Within revTPSS, Ir4NbSn7 (Immm, orthorhombic) (small pair separation) (remark: doubtful: it includes the strain energy of another functional's geometry) is found to have an interaction energy of the pair (negative for attraction) of 0.246 eV.
Within DFT (r2SCAN), Ta4Nb2Si2C7P (Pm, monoclinic) (small pair separation) (remark: doubtful: the cells may differ in a second way, such as a distortion that only some of them made, so their differences needn't come from the stated change) is found to have an interaction energy of the pair (negative for attraction) of -3.440 eV.
Within HSEsol, Sc2Mo2Cr7Co (P21, monoclinic) (middle one of the dopant pairs) (remark: doubtful: it includes the strain energy of another functional's geometry) is found to have an interaction energy of the pair (negative for attraction) of -0.243 eV.
Within r2SCAN+SOC, Sc15Mo3N16F2 (C2, monoclinic) (middle one of the dopant pairs) (remark: doubtful: it includes the strain energy of another functional's geometry) is found to have an interaction energy of the pair (negative for attraction) of 0.922 eV.
Ag4Cd2Sn2Te7Se (Cm, monoclinic) (middle one of the dopant pairs) was studied in DFT (PBEsol), where its interaction energy of the pair (negative for attraction) equals 0.002 eV.
Within hybrid DFT (HSE06), Ir8Al7Co (I4/mmm, tetragonal) (small pair separation) (remark: doubtful: it includes the strain energy of another functional's geometry) is found to have an interaction energy of the pair (negative for attraction) of 0.494 eV.
Within DFT (PBEsol), Mg7PTe8 (Fmm2, orthorhombic) (small pair separation) is found to have an interaction energy of the pair (negative for attraction) of -1.153 eV.
Within WC, Cu6As2PS7 (Cc, monoclinic) (middle one of the dopant pairs) (remark: doubtful: it includes the strain energy of another functional's geometry) is found to have an interaction energy of the pair (negative for attraction) of 0.030 eV.
Ru5PdGa5Pb (C2, monoclinic) (small pair separation) was studied in OFR2 (remark: doubtful: it includes the strain energy of another functional's geometry), where its interaction energy of the pair (negative for attraction) equals -0.071 eV.
Within hybrid DFT (HSE06), Ni5SbGe2S8 (I-4m2, tetragonal) (far configuration) (remark: doubtful: it includes the strain energy of another functional's geometry) is found to have an interaction energy of the pair (negative for attraction) of -0.175 eV.
Within hybrid DFT (HSE06), La2Nb25C27 (Immm, orthorhombic) (small pair separation) (remark: doubtful: it includes the strain energy of another functional's geometry) is found to have an interaction energy of the pair (negative for attraction) of -0.826 eV.
Within Stillinger-Weber (force field), Zn8CdSe9 (Cm, monoclinic) (middle one of the dopant pairs) is found to have an interaction energy of the pair (negative for attraction) of -0.025 eV.
Within hybrid DFT (HSE06), TaTi7N4 (C2/m) (far pair) (remark: doubtful: it includes the strain energy of another functional's geometry) is found to have an interaction energy of the pair (negative for attraction) of 0.095 eV.
La3MnRu5Sb6 (Cmm2) (close pair) was studied in PET-OMat-S (machine-learned potential) (remark: doubtful: the cell, or its vacuum, may be too small for this result), where its interaction energy of the pair (negative for attraction) equals -0.094 eV.
Within SCAN+rVV10, NaZn7O8 (Fmm2, orthorhombic) (small pair separation) (remark: doubtful: it includes the strain energy of another functional's geometry) is found to have an interaction energy of the pair (negative for attraction) of 0.241 eV.
Na3Sr3La3O2F16 (P1) (middle pair) was studied in MS1 (remark: doubtful: it includes the strain energy of another functional's geometry), where its interaction energy of the pair (negative for attraction) equals 0.007 eV.
Within hybrid DFT (HSE06), ZnW8N9 (Cc, monoclinic) (middle one of the dopant pairs) (remark: doubtful: it includes the strain energy of another functional's geometry) is found to have an interaction energy of the pair (negative for attraction) of 0.453 eV.
Within PET-OMAD-S (machine-learned potential), Ga8PGeAs5Sb (P1, triclinic) (middle one of the dopant pairs) is found to have an interaction energy of the pair (negative for attraction) of 0.132 eV.
Pt6Te7I (Cm, monoclinic) (small pair separation) was studied in DFT (PBEsol) (remark: doubtful: the reference from which the result counts may be unsound), where its interaction energy of the pair (negative for attraction) equals -0.032 eV.
Rb6Zr3S2F16 (P1, triclinic) (small pair separation) was studied in hybrid DFT (HSE06) (remark: doubtful: it includes the strain energy of another functional's geometry), where its interaction energy of the pair (negative for attraction) equals -3.099 eV.
Within DFT-LDA, Sc7BiTe2Se2 (P1, triclinic) (small pair separation) (remark: doubtful: it includes the strain energy of another functional's geometry) is found to have an interaction energy of the pair (negative for attraction) of -0.700 eV.
A 2D slab of Zr6PS9Te2 (middle one of the dopant pairs) was studied in hybrid DFT (HSE06) (remark: doubtful: it includes the strain energy of another functional's geometry), where its interaction energy of the pair (negative for attraction) equals -1.088 eV.
In2B25P27 (Imm2) (close pair) was studied in GFN1-xTB (tight binding), where its interaction energy of the pair (negative for attraction) equals -0.406 eV.
Ta4CrMo5C4N6 (Cm) (middle pair) was studied in PET-OMat-S (machine-learned potential) (remark: doubtful: the cells may differ in a second way, such as a distortion that only some of them made, so their differences needn't come from the stated change), where its interaction energy of the pair (negative for attraction) equals -0.399 eV.